Relaxed structures from a DFT study of Cd on Si's site at the perfect 60° dislocation in Si (Fd-3m)

They can include metastable forms and reference structures, such as a clean host or a free molecule. Learned potentials proposed many of the starting structures, and made any amorphous part.

The defect in the dipole's cell (CdSi575, net moment 0.6 μB), relaxed in r2SCAN:
576
Lattice="18.2425 -18.9558 -1.0481 21.6862 18.9558 0.6063 0 0 15.3992" pbc="T T T"
Si 23.816 -0.401 -0.192
Si 25.945 0.471 -0.196
Si 17.62 -2.761 -0.065
Si 19.826 -16.2 0.011
Si 22.11 -15.402 0.022
Si 20.045 -6.725 0.048
Si 22.256 -5.928 0.046
Si 15.471 -3.598 0.003
Si 22.076 -3.562 -0.031
Si 24.277 -2.745 -0.013
Si 15.479 -15.434 0.063
Si 15.635 -13.083 0.134
Si 22.275 -13.034 0.071
Si 17.84 -12.252 0.087
Si 24.548 -12.271 0.111
Si 17.888 -9.892 0.106
Si 24.594 -9.876 0.107
Si 20.098 -9.088 0.08
Si 13.498 -6.834 0.143
Si 26.842 -6.65 0.116
Si 15.64 -5.95 0.084
Si 29.097 -3.314 0.107
Si 11.297 -3.178 0.138
Si 13.538 -9.152 0.173
Si 26.851 -9.077 0.165
Si 29.101 -5.772 0.169
Si 11.339 -9.883 0.342
Si 31.56 -2.637 0.33
Si 10.893 -0.93 0.328
Si 32.237 -0.324 0.441
Si 9.129 -6.142 0.48
Si 38.809 -0.422 0.517
Si 34.511 0.397 0.515
Si 6.914 -6.785 0.604
Si 9.145 -3.857 0.588
Si 34.946 2.732 0.727
Si 4.997 -2.745 0.756
Si 30.794 3.84 0.889
Si 33.023 6.768 0.878
Si 5.439 -0.41 0.969
Si 7.712 0.311 1.038
Si 1.155 0.413 0.976
Si 30.808 6.125 1.002
Si 29.051 0.905 1.135
Si 8.401 2.619 1.133
Si 28.597 9.866 1.139
Si 28.64 3.153 1.332
Si 10.842 3.288 1.343
Si 10.841 5.74 1.299
Si 26.438 6.816 1.335
Si 13.095 9.034 1.329
Si 26.398 9.134 1.308
Si 24.304 13.068 1.35
Si 17.673 5.914 1.434
Si 24.29 5.945 1.398
Si 13.099 6.618 1.371
Si 19.885 6.711 1.432
Si 19.834 9.075 1.403
Si 15.344 9.859 1.379
Si 22.045 9.883 1.376
Si 22.097 12.242 1.397
Si 15.391 12.257 1.37
Si 17.669 13.02 1.417
Si 24.466 15.42 1.421
Si 15.62 2.725 1.495
Si 22.305 2.748 1.541
Si 17.827 3.548 1.514
Si 24.453 3.595 1.479
Si 17.873 15.388 1.482
Si 20.146 16.188 1.487
Si 13.972 -0.456 1.671
Si 20.533 -0.412 1.723
Si 27.181 -0.293 1.736
Si 16.11 0.388 1.659
Si 22.712 0.405 1.728
Si 18.756 -15.4 1.945
Si 18.742 -3.57 1.879
Si 25.538 -3.5 1.929
Si 14.369 -2.806 1.921
Si 20.923 -2.761 1.871
Si 16.52 -16.238 1.969
Si 18.929 -13.039 2.002
Si 21.167 -12.238 1.996
Si 21.219 -9.87 2.005
Si 16.793 -9.1 2.035
Si 23.457 -9.081 2.021
Si 16.735 -6.746 2.01
Si 23.419 -6.7 1.983
Si 18.919 -5.93 1.965
Si 25.655 -5.886 2.019
Si 12.359 -3.909 2.043
Si 27.783 -2.61 1.977
Si 14.573 -12.265 2.066
Si 14.609 -9.928 2.095
Si 27.975 -9.919 2.112
Si 30.227 -6.616 2.135
Si 12.434 -6.19 2.12
Si 32.519 -5.88 2.244
Si 10.235 -9.164 2.304
Si 32.639 -3.492 2.281
Si 34.994 -2.763 2.347
Si 31.171 0.705 2.263
Si 10.229 -6.864 2.366
Si 35.504 -0.43 2.439
Si 8.13 -2.95 2.547
Si 37.773 0.38 2.456
Si 5.867 -5.963 2.551
Si 5.946 -3.638 2.649
Si 33.951 3.611 2.668
Si 10.848 -0.898 2.773
Si 31.747 2.931 2.758
Si 34.053 5.941 2.775
Si 2.199 -0.396 2.902
Si 4.484 0.407 2.938
Si 8.571 -0.668 2.958
Si 4.957 2.744 2.995
Si 29.715 6.826 2.975
Si 29.696 9.128 3.037
Si 7.302 3.467 3.06
Si 7.421 5.858 3.094
Si 27.55 6.043 3.242
Si 9.71 6.6 3.199
Si 11.965 9.902 3.222
Si 25.309 9.935 3.226
Si 12.149 2.624 3.323
Si 14.288 5.868 3.314
Si 16.52 6.692 3.348
Si 23.184 6.739 3.317
Si 16.481 9.072 3.313
Si 23.133 9.091 3.294
Si 18.721 9.859 3.329
Si 18.774 12.228 3.34
Si 25.348 12.261 3.26
Si 21.016 13.03 3.334
Si 25.557 2.797 3.413
Si 14.398 3.489 3.388
Si 21.17 3.558 3.445
Si 27.649 3.717 3.366
Si 21.003 5.918 3.362
Si 21.209 15.39 3.4
Si 23.448 16.221 3.378
Si 12.689 0.306 3.501
Si 18.986 2.749 3.46
Si 17.215 -0.424 3.625
Si 19.377 0.402 3.617
Si 23.924 -0.391 3.674
Si 26.095 0.485 3.671
Si 15.475 -3.603 3.847
Si 22.104 -3.554 3.809
Si 17.619 -2.768 3.789
Si 24.324 -2.74 3.829
Si 19.823 -16.196 3.86
Si 15.462 -15.434 3.9
Si 22.105 -15.394 3.87
Si 22.273 -13.028 3.92
Si 17.838 -12.253 3.934
Si 20.1 -9.086 3.928
Si 20.049 -6.72 3.894
Si 15.637 -5.958 3.939
Si 22.263 -5.923 3.895
Si 11.22 -2.998 3.853
Si 15.628 -13.079 3.972
Si 24.546 -12.264 3.959
Si 17.888 -9.892 3.954
Si 24.593 -9.871 3.956
Si 26.85 -9.073 4.017
Si 13.51 -6.875 4.048
Si 26.838 -6.647 3.971
Si 29.092 -5.762 4.037
Si 29.079 -3.312 3.975
Si 13.541 -9.185 4.052
Si 11.335 -9.908 4.198
Si 31.508 -2.644 4.194
Si 32.058 -0.306 4.21
Si 9.138 -6.096 4.317
Si 34.404 0.405 4.327
Si 6.924 -6.757 4.446
Si 9.138 -3.799 4.413
Si 38.809 -0.429 4.368
Si 5.029 -2.746 4.622
Si 34.92 2.731 4.561
Si 33.012 6.74 4.736
Si 1.137 0.418 4.818
Si 30.799 3.78 4.767
Si 5.545 -0.421 4.858
Si 30.798 6.078 4.864
Si 7.886 0.292 4.975
Si 8.436 2.628 4.994
Si 28.6 9.891 4.984
Si 26.426 6.855 5.131
Si 26.395 9.166 5.128
Si 10.858 3.3 5.2
Si 10.848 5.75 5.152
Si 24.29 5.955 5.233
Si 13.098 6.639 5.214
Si 13.086 9.066 5.171
Si 15.343 9.864 5.229
Si 22.048 9.88 5.229
Si 22.101 12.24 5.25
Si 15.388 12.258 5.23
Si 24.312 13.063 5.21
Si 15.611 2.719 5.343
Si 28.715 2.976 5.325
Si 24.439 3.605 5.312
Si 17.671 5.909 5.286
Si 19.885 6.706 5.285
Si 19.836 9.072 5.254
Si 17.664 13.018 5.266
Si 17.836 15.385 5.318
Si 24.491 15.418 5.284
Si 20.122 16.185 5.325
Si 22.296 2.754 5.38
Si 17.825 3.541 5.365
Si 13.841 -0.503 5.495
Si 20.54 -0.412 5.547
Si 16.009 0.373 5.495
Si 22.704 0.409 5.538
Si 18.745 -3.573 5.722
Si 20.924 -2.761 5.703
Si 27.24 -0.316 5.673
Si 16.504 -16.234 5.811
Si 18.748 -15.403 5.793
Si 21.165 -12.241 5.847
Si 23.416 -6.703 5.836
Si 18.928 -5.932 5.815
Si 12.287 -3.74 5.808
Si 25.534 -3.506 5.794
Si 14.373 -2.811 5.76
Si 18.924 -13.042 5.852
Si 14.59 -12.278 5.922
Si 21.217 -9.872 5.856
Si 16.799 -9.098 5.885
Si 23.456 -9.084 5.874
Si 16.744 -6.743 5.86
Si 12.386 -6.065 5.936
Si 25.652 -5.89 5.878
Si 27.785 -2.639 5.858
Si 14.627 -9.952 5.954
Si 27.975 -9.913 5.965
Si 30.221 -6.602 6.005
Si 10.239 -9.146 6.144
Si 32.515 -5.866 6.1
Si 32.631 -3.474 6.143
Si 10.221 -6.844 6.205
Si 34.987 -2.757 6.196
Si 31.368 0.648 6.229
Si 35.461 -0.419 6.253
Si 37.75 0.384 6.287
Si 5.885 -5.959 6.407
Si 8.192 -2.95 6.422
Si 29.089 0.878 6.411
Si 5.99 -3.629 6.515
Si 33.995 3.62 6.533
Si 31.808 2.931 6.634
Si 34.07 5.946 6.63
Si 2.179 -0.392 6.726
Si 4.446 0.419 6.744
Si 4.956 2.75 6.835
Si 29.707 6.848 6.815
Si 8.773 -0.725 6.915
Si 7.302 3.482 6.9
Si 7.42 5.869 6.938
Si 29.7 9.147 6.877
Si 9.71 6.609 7.047
Si 27.573 3.889 7.132
Si 27.502 6.171 7.059
Si 23.141 9.086 7.146
Si 11.963 9.912 7.078
Si 25.327 9.909 7.086
Si 25.365 12.247 7.116
Si 12.152 2.593 7.18
Si 25.54 2.823 7.236
Si 14.394 3.48 7.235
Si 14.284 5.863 7.156
Si 21.012 5.916 7.214
Si 16.515 6.688 7.197
Si 23.197 6.733 7.169
Si 16.478 9.07 7.162
Si 18.717 9.857 7.176
Si 18.77 12.225 7.188
Si 21.011 13.027 7.18
Si 21.2 15.387 7.233
Si 23.434 16.225 7.21
Si 18.993 2.748 7.31
Si 21.179 3.555 7.297
Si 17.217 -0.42 7.442
Si 12.753 0.28 7.423
Si 19.392 0.4 7.448
Si 23.806 -0.399 7.503
Si 25.928 0.49 7.468
Si 22.073 -3.56 7.646
Si 17.621 -2.762 7.632
Si 19.826 -16.2 7.706
Si 22.11 -15.401 7.72
Si 20.047 -6.724 7.748
Si 22.258 -5.926 7.748
Si 15.471 -3.598 7.702
Si 24.271 -2.743 7.665
Si 15.477 -15.435 7.763
Si 15.634 -13.084 7.833
Si 22.275 -13.033 7.77
Si 17.84 -12.253 7.786
Si 24.548 -12.269 7.811
Si 17.888 -9.893 7.804
Si 24.595 -9.874 7.809
Si 20.098 -9.088 7.78
Si 13.498 -6.834 7.843
Si 26.841 -6.645 7.829
Si 15.64 -5.951 7.783
Si 11.298 -3.178 7.84
Si 13.539 -9.152 7.872
Si 26.851 -9.072 7.872
Si 29.092 -5.751 7.919
Si 29.064 -3.289 7.871
Si 11.339 -9.883 8.042
Si 10.894 -0.93 8.029
Si 31.538 -2.637 8.084
Si 9.129 -6.142 8.18
Si 38.809 -0.423 8.207
Si 32.226 -0.326 8.154
Si 34.503 0.395 8.223
Si 6.914 -6.785 8.304
Si 9.146 -3.857 8.289
Si 34.944 2.73 8.429
Si 4.998 -2.745 8.455
Si 30.793 3.841 8.592
Si 33.023 6.768 8.577
Si 5.44 -0.41 8.667
Si 7.713 0.311 8.736
Si 1.155 0.413 8.669
Si 30.808 6.125 8.701
Si 8.402 2.62 8.832
Si 28.597 9.866 8.84
Si 29.037 0.901 8.86
Si 28.641 3.152 9.035
Si 10.842 3.29 9.04
Si 10.841 5.742 8.996
Si 26.438 6.816 9.036
Si 13.091 9.044 9.012
Si 26.398 9.135 9.009
Si 24.305 13.068 9.048
Si 17.674 5.913 9.133
Si 24.291 5.941 9.096
Si 13.098 6.624 9.055
Si 19.886 6.71 9.131
Si 19.835 9.074 9.101
Si 15.342 9.864 9.077
Si 22.046 9.88 9.075
Si 22.098 12.24 9.095
Si 15.384 12.263 9.086
Si 17.665 13.021 9.113
Si 24.466 15.419 9.118
Si 15.621 2.724 9.193
Si 22.304 2.75 9.239
Si 17.829 3.547 9.213
Si 24.454 3.591 9.172
Si 17.865 15.389 9.153
Si 20.142 16.188 9.166
Si 13.974 -0.456 9.371
Si 20.53 -0.412 9.42
Si 27.116 -0.25 9.394
Si 16.113 0.387 9.359
Si 22.706 0.407 9.424
Si 18.76 -15.4 9.642
Si 18.746 -3.569 9.574
Si 25.493 -3.491 9.605
Si 14.373 -2.806 9.621
Si 20.928 -2.761 9.56
Si 27.646 -2.518 9.647
Si 16.526 -16.237 9.665
Si 18.93 -13.039 9.7
Si 21.167 -12.239 9.695
Si 21.219 -9.87 9.704
Si 16.794 -9.099 9.734
Si 23.456 -9.082 9.723
Si 16.736 -6.745 9.709
Si 23.425 -6.699 9.685
Si 18.92 -5.93 9.664
Si 25.659 -5.881 9.734
Si 12.362 -3.908 9.744
Si 14.574 -12.264 9.766
Si 14.61 -9.927 9.794
Si 27.976 -9.925 9.814
Si 12.435 -6.19 9.82
Si 30.225 -6.649 9.863
Si 10.236 -9.164 10.004
Si 32.513 -5.869 9.96
Si 32.698 -3.476 10.005
Si 35.029 -2.766 10.031
Si 31.169 0.693 9.987
Si 10.229 -6.864 10.066
Si 35.523 -0.429 10.136
Si 37.784 0.38 10.149
Si 8.129 -2.95 10.247
Si 5.866 -5.963 10.251
Si 5.943 -3.637 10.35
Si 33.951 3.611 10.371
Si 10.848 -0.897 10.473
Si 31.746 2.926 10.458
Si 34.053 5.941 10.474
Si 2.196 -0.397 10.597
Si 4.482 0.405 10.634
Si 8.57 -0.668 10.657
Si 4.955 2.742 10.693
Si 29.715 6.826 10.675
Si 29.697 9.128 10.737
Si 7.3 3.464 10.758
Si 7.42 5.854 10.792
Si 27.549 6.043 10.943
Si 9.709 6.598 10.896
Si 11.974 9.886 10.911
Si 25.308 9.935 10.926
Si 12.149 2.625 11.021
Si 14.286 5.873 11.006
Si 16.52 6.692 11.045
Si 23.187 6.733 11.018
Si 16.48 9.072 11.011
Si 23.134 9.087 10.995
Si 18.719 9.86 11.026
Si 18.775 12.23 11.036
Si 25.346 12.261 10.96
Si 21.015 13.03 11.03
Si 25.55 2.804 11.116
Si 14.397 3.492 11.083
Si 21.172 3.559 11.145
Si 27.646 3.718 11.067
Si 21.003 5.918 11.063
Si 21.202 15.391 11.088
Si 23.443 16.22 11.07
Si 12.691 0.307 11.2
Si 18.989 2.748 11.16
Si 17.218 -0.423 11.327
Si 19.381 0.401 11.318
Si 23.911 -0.388 11.373
Si 26.073 0.498 11.366
Si 15.482 -3.602 11.547
Si 22.092 -3.553 11.509
Si 17.628 -2.767 11.49
Si 24.301 -2.738 11.521
Si 19.821 -16.201 11.559
Si 15.484 -15.417 11.598
Si 22.1 -15.401 11.569
Si 22.265 -13.039 11.619
Si 17.846 -12.247 11.634
Si 20.102 -9.084 11.628
Si 20.05 -6.719 11.594
Si 15.639 -5.957 11.638
Si 22.262 -5.922 11.594
Cd 29.209 -3.262 11.605
Si 11.221 -2.998 11.553
Si 15.638 -13.068 11.672
Si 24.535 -12.282 11.658
Si 17.891 -9.888 11.653
Si 24.581 -9.897 11.655
Si 26.827 -9.103 11.718
Si 13.511 -6.875 11.747
Si 26.849 -6.697 11.673
Si 13.542 -9.185 11.751
Si 29.084 -5.859 11.769
Si 11.336 -9.908 11.897
Si 31.675 -2.576 11.933
Si 32.163 -0.277 11.915
Si 9.137 -6.096 12.017
Si 34.459 0.447 12.03
Si 6.924 -6.757 12.146
Si 9.137 -3.798 12.113
Si 38.814 -0.43 12.066
Si 5.021 -2.746 12.321
Si 34.951 2.757 12.262
Si 33.013 6.74 12.435
Si 1.138 0.415 12.516
Si 30.8 3.78 12.465
Si 5.54 -0.422 12.558
Si 30.799 6.077 12.563
Si 7.882 0.291 12.674
Si 8.434 2.626 12.693
Si 28.6 9.891 12.683
Si 26.425 6.856 12.831
Si 26.394 9.167 12.829
Si 10.857 3.298 12.899
Si 10.848 5.747 12.85
Si 24.291 5.951 12.94
Si 13.1 6.632 12.911
Si 13.089 9.054 12.869
Si 15.344 9.86 12.928
Si 22.046 9.881 12.928
Si 22.099 12.242 12.948
Si 15.395 12.253 12.928
Si 24.31 13.064 12.91
Si 15.61 2.724 13.042
Si 28.717 2.971 13.021
Si 24.442 3.599 13.026
Si 17.671 5.909 12.985
Si 19.884 6.708 12.985
Si 19.834 9.074 12.953
Si 17.669 13.017 12.965
Si 17.854 15.383 13.015
Si 24.481 15.419 12.983
Si 20.131 16.184 13.023
Si 22.296 2.756 13.083
Si 17.825 3.541 13.065
Si 13.841 -0.502 13.195
Si 16.009 0.376 13.195
Si 22.705 0.412 13.244
Si 20.542 -0.412 13.254
Si 18.75 -3.572 13.429
Si 20.93 -2.761 13.414
Si 27.22 -0.298 13.375
Si 16.511 -16.232 13.512
Si 18.752 -15.404 13.494
Si 21.164 -12.244 13.547
Si 23.415 -6.709 13.534
Si 18.928 -5.931 13.515
Si 12.289 -3.74 13.507
Si 25.486 -3.52 13.497
Si 14.375 -2.81 13.459
Si 18.925 -13.042 13.552
Si 14.593 -12.276 13.621
Si 21.215 -9.875 13.556
Si 16.8 -9.096 13.585
Si 23.452 -9.09 13.571
Si 16.745 -6.742 13.56
Si 12.387 -6.065 13.635
Si 25.651 -5.905 13.564
Si 27.655 -2.595 13.637
Si 14.628 -9.95 13.654
Si 27.977 -9.925 13.661
Si 30.237 -6.671 13.683
Si 10.239 -9.146 13.844
Si 32.519 -5.869 13.79
Si 32.727 -3.472 13.833
Si 10.221 -6.844 13.905
Si 35.041 -2.761 13.917
Si 31.39 0.652 13.912
Si 35.487 -0.416 13.953
Si 37.765 0.384 13.991
Si 5.883 -5.958 14.107
Si 8.189 -2.949 14.12
Si 29.102 0.862 14.086
Si 5.987 -3.628 14.214
Si 34 3.624 14.231
Si 31.812 2.933 14.332
Si 34.072 5.949 14.331
Si 2.176 -0.393 14.429
Si 4.443 0.417 14.446
Si 4.953 2.747 14.536
Si 29.707 6.847 14.514
Si 8.771 -0.725 14.615
Si 7.3 3.478 14.6
Si 7.418 5.863 14.638
Si 29.7 9.146 14.576
Si 9.708 6.601 14.748
Si 27.573 3.886 14.829
Si 27.502 6.168 14.758
Si 23.14 9.089 14.846
Si 11.978 9.874 14.795
Si 25.326 9.911 14.786
Si 25.364 12.248 14.816
Si 12.15 2.594 14.88
Si 14.392 3.482 14.937
Si 14.282 5.866 14.86
Si 21.011 5.917 14.914
Si 16.515 6.687 14.897
Si 23.195 6.735 14.87
Si 16.478 9.067 14.861
Si 18.716 9.858 14.877
Si 18.772 12.226 14.888
Si 21.011 13.029 14.881
Si 21.194 15.389 14.94
Si 23.428 16.225 14.915
Si 18.992 2.749 15.011
Si 25.545 2.813 14.957
Si 21.178 3.556 14.999
Si 17.216 -0.419 15.143
Si 12.751 0.281 15.123
Si 19.392 0.401 15.15
